Computed values

Formula; Symmetry; System; Theory; Remark; Energy relative to the Im-3m order [meV/atom]
Ru3RhAl4; #123; P4/mmm configuration, 33% heteroatomic pairs; LAK; doubtful: it includes the strain energy of another functional's geometry; -1.021